Sb4S3Te3 [C2/m], -1.5% biaxial strain in the (100) plane | MACE-MPA-0+D3(BJ) (machine-learned potential) | energy difference ΔE with respect to the unstrained lattice 2.339 meV atom⁻¹ | average in-plane normal stress (+ tensile, − compressive) -0.885 GPa